Calculated properties

Task: estimate the WC result for LaSr₃Pd [I4mm] (remark: without LO-TO splitting).
Answer: highest Γ-point phonon frequency 157 cm^-1

Q: What does HSE06+D3 give for Xe [P63/mmc] (remark: without LO-TO splitting)?
A: The highest Γ-point phonon frequency is 32 cm^-1.